DFT results

ωB97X-D3(BJ) run on gaseous RuS2⁺, doublet, rearranged, cation of: ruthenium disulfide finished: zero-point vibrational energy (ZPVE) = 0.084 eV
r2SCAN ΔSCF run on amorphous In-Ga-Zn oxide (In:Ga:Zn = 2:1:2), O atom (neighbours Zn at 1.97 Å (which has 4 O), In at 2.11 Å (6 O), In at 2.22 Å (5 O), In at 2.34 Å (6 O); 2.72 Å from the defect) at an O vacancy holding one H (charge +1; as H on metal; the missing O was bonded to 2 In and 2 Zn; nearest metals Zn at 1.8 Å, Zn at 1.9 Å, In at 2.2 Å, In at 2.6 Å and Ga at 3.4 Å) (remark: not checked against measurements; a learned potential made the glass; without the cell's charged background, about 0.2 eV higher per unit of positive charge) finished: O 1s BE shift vs. mean O BE of the defect-free film = 0.26 eV
scalar-relativistic MP2 run on single gas-phase pair of neutral Ga and Xe atoms, lowest electronic state found, relative to the separate atoms (remark: not checked against measurements) finished: two-body interaction energy at 0.7 Å separation = 804.4 eV, two-body interaction energy at 0.8 Å separation = 489.3 eV, two-body interaction energy at 0.9 Å separation = 300.2 eV, two-body interaction energy at 1 Å separation = 189.3 eV, two-body interaction energy at 1.1 Å separation = 123.6 eV, two-body interaction energy at 1.2 Å separation = 83.15 eV
ωB97M(2)//PBE0-D3(BJ) run on the gas-phase reaction SbH2(OtBu) → SbH2(OH) + Me2C=CH2 (remark: not checked against measurements) finished: single-step barrier height in enthalpy at 298 K = 234.2 kJ mol⁻¹
r2SCAN with semicore states run on non-crystalline In–Ga–Zn oxide with [In]:[Ga]:[Zn] = 4:1:1, O atom (bonded to 2 In and 1 Ga at 1.83 to 2.14 Å), defect-free, quenched sample 2 (remark: such values missed their lab check; a learned potential made the glass) finished: C_Q(¹⁷O) = 4.70 MHz
r2SCAN+rVV10//rev-vdW-DF2 run on Ru(CH3)Cl(CO)3/Ru(0001) (remark: the same calculation in rev-vdW-DF2 missed its lab check) finished: formation energy w.r.t. Ru(s) + CH4(g) + H2O(g) + HCl(g) + H2(g) = 3.15 eV
LAK on r2SCAN geometries run on amorphous In-Ga-Zn oxide (In:Ga:Zn = 4:2:3), O atom (bonded to 3 In and 1 Zn at 2.00 to 2.29 Å), defect-free, quenched sample 1 (remark: such values missed their lab check; a learned potential made the glass) finished: C_Q(¹⁷O) = -1.94 MHz
PBE0-D3(BJ)//ωB97X-D3(BJ) run on the gas-phase silylation SiH2Cl2 + SiH2Cl2 → SiH2ClSiHCl2 + HCl (remark: not checked against measurements) finished: reaction enthalpy ΔHr (298 K) = 88.2 kJ mol⁻¹